{"formula": "HBr adsorbed on GaN(0001), with three Cl for every four top Ga atoms", "case": "coverage 0.95 per nm², intact", "xc": "r2SCAN+rVV10", "remark": "the slab has an unscreened polarization field", "surface deformation energy [eV]": 0.00, "molecular deformation energy on adsorption [eV]": 0.00, "E_int between the deformed adsorbate and surface [eV]": -0.20, "adsorption energy contribution from nonlocal vdW correlation [eV]": -0.11, "zero-point vibrational energy difference upon adsorption [eV]": 0.03, "maximum harmonic frequency of the adsorbate [1/cm]": 2562}
{"formula": "the gas-phase dissociative electron attachment e⁻ + TaEtCl4 → TaEtCl3⁻ + Cl", "xc": "CCSD(T)//ωB97X-D3(BJ)", "remark": "not checked against measurements; a ground state's spin is unsure", "0 K thermochemical limit for the reaction [eV]": 2.49}
{"formula": "the reaction C2H6* → 2 CH3* on Pt(111)", "xc": "rev-vdW-DF2", "remark": "not checked against measurements", "ΔE_rxn (species adsorbed separately) [eV]": -0.06}
{"formula": "the reaction Si3H8* + Cl* → SiH3SiH2SiH2* + HCl* on Ni-terminated δ-Ni2Si(100) (axes b < a < c) precovered with 5.7 Cl per nm²", "case": "1.05 nm² cell", "xc": "rev-vdW-DF2", "remark": "the barrier may be too high, as the path starts above the reactants' lowest state; the layer rearranges into a higher form than its reference, and a lower one may exist; close to its periodic image, so may depend on the cell's size", "silicon-hydrogen distance in the activated complex (bond being broken) [Å]": 2.20, "H–Cl distance in the transition state, forming bond [Å]": 1.48, "magnitude of the imaginary frequency at the transition state in the rigid-slab approximation [1/cm]": 243, "net adsorbate charge at the transition state from Bader analysis [e]": 0.13, "zero-point energy contribution to the forward activation barrier [eV]": -0.09}
{"formula": "(2×1)-reconstructed Si(100) carrying one Cl on every dimer atom", "case": "etch step (*Ge)2(*SiCl)SiCl + Cl(g) → (*Ge)(*SiCl)SiCl2 + *Ge• (Cl• breaking the Si-Ge back bond, from the Si side; Ge in place of two of the site's Si neighbours), 1.18 nm² supercell", "xc": "r2SCAN+rVV10", "remark": "this method missed its lab check on barriers; semilocal DFT tends to lower or remove radicals' barriers; the saddle covers only part of the step; the saddle may be that of another motion; without the halogen atom's spin-orbit coupling", "relative energy of the transition state, with the separated reactants as zero [eV]": -0.27}
{"formula": "reaction AlCpCl* → AlCl* + (Cp)* on Al/Ru-terminated RuAl(110)", "xc": "optB88-vdW//rev-vdW-DF2", "remark": "the same calculation in rev-vdW-DF2 missed its lab check; an adsorbate's ring lies on the surface, and has nearly left its metal", "ETS − EIS, with the adsorbed reactant as initial state [eV]": 0.15}
{"formula": "non-crystalline In–Ga–Zn oxide with [In]:[Ga]:[Zn] = 5:1:3", "case": "mean spectrum of 8 random O atoms, melt-quench model no. 6, without defects, 1 eV smearing, energy calibration from the experimental ZnO peak position", "xc": "LAK with a full core hole on r2SCAN geometries", "remark": "such values missed their lab check; a learned potential made the glass", "oxygen K-edge photoabsorption onset (defined by σ reaching 0.25 Mb) [eV]": 531.63, "O K-edge absorption centroid position in the 528–548 eV window [eV]": 538.48, "E_peak (O K-edge XAS, peak 1 of 2) [eV]": 534.1, "energy position of oxygen K-edge XANES peak 2 of 2 [eV]": 537.6}
{"formula": "protonolysis channel of the gas-phase IrF6 + (CH3)2NNH2 reaction leading to Ir(CH3N(CH3)NH)F5 + HF", "xc": "ωB97X-D3(BJ)", "entropy of activation at 298 K with respect to the free reactants (doublet channel, 1 bar standard state) [J/(mol K)]": -158.6, "zero-point energy correction to the activation enthalpy from separated reactants (doublet pathway) [kJ mol⁻¹]": -7.1}
{"formula": "CHOH on the Mo/Si-terminated (110) surface of tetragonal MoSi2", "xc": "RPBE//rev-vdW-DF2", "remark": "the same calculation in rev-vdW-DF2 missed its lab check", "ΔEf (vs. CH4(g), H2O(g), H2(g)) [eV]": 2.20}
{"formula": "H_i near the Si3N4/GaN interface, both polar faces of GaN", "case": "interface 1: amorphous Si3N4 on the (0001) Ga-terminated face of GaN, site 2.7 Å into the Si3N4, bonded to 1 N at q = +2, to 1 Si at q = -1", "xc": "HSE", "remark": "one site in one model; one charge is only metastable; the glass itself may hold the carrier; the defect moves or rebonds away from this site; this method missed its lab check; includes rebonding", "optical (vertical) defect level for charge +2 → +1, referenced to the valence band edge of GaN [eV]": 1.34, "lattice relaxation energy following the vertical +2 → +1 transition [eV]": 1.48, "configuration-coordinate difference ΔQ between the +2 and +1 charge states [amu^½ Å]": 11.6}
{"formula": "bare m-ZrO2(-111) surface", "case": "surface O atom (bonded to 2 Zr, and to Si of the adsorbate; 0.1 Å above the adsorbate-free surface's top heavy atom) beside intact adsorbed SiH(NMe2)3, adsorbate coverage of 0.75 per nm²", "xc": "r2SCAN+rVV10", "minimum bond distance r_min(O–Zr) [Å]": 2.14, "max. O-Zr bond distance [Å]": 2.32, "distance from surface O to the bonded Si atom of the adsorbate [Å]": 1.70}
{"formula": "HfSiO4 (hafnium silicate)", "sg": "#141", "case": "pair made of an interstitial H atom and a B dopant on a Si site (H_{i}–B_{Si}), in the q = 0 charge state", "xc": "r²SCAN", "Q_O (Bader, single atom at r = 2.9 Å from the defect centre) [e]": -1.48, "Q_O (Bader, single atom at r = 3.1 Å from the defect centre) [e]": -1.48, "Q_Si (Bader, single atom at r = 3.1 Å from the defect centre) [e]": 3.19, "mean Bader charge per atom for 2 Hf atoms lying 3.2 Å from the defect center [e]": 2.74, "Q_Hf (Bader, single atom at r = 3.3 Å from the defect centre) [e]": 2.72, "Q_O (Bader, single atom at r = 3.7 Å from the defect centre) [e]": -1.48}